DFT results

PBEsol run on diffusion of the pair of substitutional Cl and a vacancy on Ru sites along the Σ5 (310)[001] symmetric tilt grain boundary in CsCl-type RuAl (remark: not checked against measurements) finished: defect segregation energy with respect to bulk RuAl (negative = bound) = -2.50 eV